First-principles data

[DFT (PBEsol)] TiN (titanium nitride) in Fm-3m, open step edge running parallel to [11-2] on Ti-terminated (111) terraces, unreconstructed single-layer step on vicinal (243), 8.9 Å terraces, second-lowest-energy edge termination (PBEsol, mid-range μ), least-coordinated atom Ti with CN 2, stoichiometric, N site with 5 neighbours within 2.53 Å: outward displacement from the bulk position normal to the vicinal surface = 0.05 angstrom, mean bond-length relaxation (d − d_bulk)/d_bulk = -2.1 %
[DFT (PBEsol)] Co (cobalt) in Fm-3m, densely packed step exposing a triangular microfacet (step B) on the (111) facet, mean for Co atoms coordinated by 9 atoms within 2.94 Å, non-reconstructed (221) vicinal with single-height steps separating terraces of width 7.1 Å: outward displacement from the bulk position normal to the vicinal surface = -0.04 angstrom, mean bond-length relaxation (d − d_bulk)/d_bulk = -1.0 %, mean energy of the filled d states (E_F set to zero) = -2.09 eV, magnetic moment on the atom = 1.71 μ_B
[DFT (PBEsol)] Al (aluminum) in Fm-3m, single B-step kink (close-packed step, triangular microfacet) on (111), averaged over aluminum atoms having 7 neighbors within a 3.41 Å radius, from high-index (17 19 9) without reconstruction, 12.8 Å between kinks, terraces of width 8.2 Å: outward displacement from the bulk position normal to the vicinal surface = -0.08 angstrom, mean bond-length relaxation (d − d_bulk)/d_bulk = -1.5 %
[DFT (r2SCAN)] ZrN (zirconium nitride) in Fm-3m, (210) surface, 15.4 Å thick slab, relaxed (1×1) surface cell, cleaved between planes 1.03 Å apart, both surfaces terminated by Zr and N, Zr atom 0.12 Å below the topmost atom (remark: r2SCAN probably overstates the clean faces' magnetism): outward relaxation relative to the bulk-terminated position = -0.16 angstrom, in-plane shift Δr_∥ from the bulk lattice site = 0.08 angstrom, Bader effective charge Q = 1.84 e, minimum Zr-N distance = 2.072 angstrom
[DFT (PBEsol)] Pt in Fm-3m, kink in the A step (close-packed, with a square microfacet) on the (111) surface, unreconstructed, from the vicinal (659) surface with kinks 9.7 Å apart and terraces 9.1 Å wide, for the Pt atom with 11 neighbours within 3.32 Å: outward displacement from the bulk position normal to the vicinal surface = 0.11 angstrom, mean bond-length relaxation (d − d_bulk)/d_bulk = 0.4 %, mean energy of the filled d states (E_F set to zero) = -3.10 eV
[DFT (r2SCAN)] TiGe2 (titanium digermanide) in Fddd, (001) surface, C54 structure, axes b < a < c, 17.5 Å slab, relaxed in the 1×1 cell, cut between atomic planes 2.19 Å apart, with Ti and Ge outermost on both sides, for the outermost Ge atom (remark: the slab may have begun to change phase, so it may depend on the thickness): outward relaxation relative to the bulk-terminated position = 0.13 angstrom, in-plane shift Δr_∥ from the bulk lattice site = 0.11 angstrom, Bader effective charge Q = -0.57 e, shortest Ge-Ge interatomic distance = 2.71 angstrom
[DFT (r2SCAN)] Cu3Pd in Pm-3m, (100) surface, L12 structure, 18.4 Å slab, relaxed in the 1×1 cell, cut between atomic planes 1.84 Å apart, with Cu outermost on one side and Cu and Pd on the other, on the side cut with Cu and Pd outermost, for the Cu atom 1.85 Å below the outermost atom: outward relaxation relative to the bulk-terminated position = 0.02 angstrom, in-plane shift Δr_∥ from the bulk lattice site = 0.00 angstrom, Bader effective charge Q = 0.16 e, shortest Cu-Cu interatomic distance = 2.503 angstrom
[DFT (PBEsol)] MoSi2 (molybdenum disilicide), surface step with line direction [1-10] on the (110) plane, C11b phase, 11.7 Å terraces on the (3 3 -2) vicinal, unreconstructed step one layer high, edge termination lowest in energy in PBEsol at mid μ, least-coordinated Si is 5-fold coordinated, step carries 1 more Si per period than the crystal and terraces would, averaged over all Si with 8 neighbours in a 3.13 Å sphere: outward displacement from the bulk position normal to the vicinal surface = -0.01 angstrom, mean bond-length relaxation (d − d_bulk)/d_bulk = -0.1 %